DFT results

Y2UPuO8 in Pmmm by r2SCAN -> effective mass of electrons 3.50 m0
KCm2NbO6 in C2/m by r2SCAN -> effective mass of electrons 3.50 m0
BaBiO(AsO4) in C2/m by r2SCAN -> effective mass of electrons 0.54 m0
BiZnInF6 in P312 by r2SCAN -> effective mass of electrons 2.90 m0
NaFeCl3 in P2_1/m by r2SCAN+U+rVV10 -> effective mass of electrons 16.00 m0
Co2P3O10 in P21/m by r2SCAN+U -> effective mass of electrons 4.70 m0
RbYZnSe3 in Cmcm by r2SCAN+rVV10 -> effective mass of electrons 0.60 m0
Li7Mn5O12 in P-1 by r2SCAN+U -> effective mass of electrons 22.00 m0
Cu3AsSe2S2 in C2 by HSE06 with spin–orbit coupling -> effective mass of electrons 0.38 m0
CsK2Na3Cl6 in C2/m by r2SCAN+rVV10 -> effective mass of electrons 0.44 m0
LiGdAuAl in F-43m by r2SCAN -> effective mass of electrons 0.50 m0
tetragonal CsN3 in I4/mcm by r2SCAN -> effective mass of electrons 1.10 m0
alpha-MnGa2S4 by r2SCAN -> effective mass of electrons 0.45 m0
Cs3AgTe2O8 in P-3m1 by r2SCAN -> effective mass of electrons 0.48 m0
Ra2ScAmO6 in Fm-3m by r2SCAN -> effective mass of electrons 12.00 m0
Rb4Y3NpS8 in R-3m by r2SCAN+rVV10 -> effective mass of electrons 0.58 m0